wurtzite AlN (space group P63mc), interstitial B, charge +3
functional: r2SCAN
interatomic separation r(B-N) for the 3 N atoms closest to B: 1.50 Å
longitudinal force constant Φ_L(B–N) for the 3 N atoms nearest to B: 13.0 eV/Å²
interatomic separation r(B-Al) for the 3 Al atoms closest to B: 2.18 Å
longitudinal force constant Φ_L(B–Al) for the 3 Al atoms nearest to B: 8.4 eV/Å²